Calculated properties

DFT-PBE predicts that SnSi2O6 (C2) (+2.4% biaxial strain in the (010) plane) has a unit-cell edge length a of 9.580 Å, a unit-cell edge length b of 4.933 Å, a lattice parameter c of 5.900 Å, a density of 3.226 g/cm^3, an average nearest-neighbor distance of 1.679 Å and a smallest first-neighbour distance of silicon of 1.642 Å. DFT-PBE predicts that tetragonal strontium stannate (#140) has a unit-cell edge length a of 5.742 Å, a lattice parameter c of 8.348 Å, a density of 6.136 g/cm^3 and an average nearest-neighbor distance of 2.189 Å. Measurements on SrSnO3 (perovskite, Pnma) find a density of 6.434 g/cm³ (from unit-cell volume). DFT-PBE gives In$_{3}$Cu$_{5}$O$_{4}$ (#5) a unit-cell edge length a of 6.285 Å, a unit-cell edge length b of 7.398 Å, a lattice parameter c of 9.219 Å, a density of 5.669 g/cm^3, an average nearest-neighbor distance of 1.982 Å and a conventional unit cell angle β of 97.02 deg. DFT (r2SCAN) gives HfTiVN$_{3}$ (#107) a unit-cell edge length a of 3.048 Å, a lattice parameter c of 13.07 Å, a density of 8.736 g/cm^3, an average nearest-neighbor distance of 2.068 Å, a smallest first-neighbour distance of vanadium of 2.054 Å and a longest center-to-vertex distance in the V coordination polyhedron of 2.310 Å.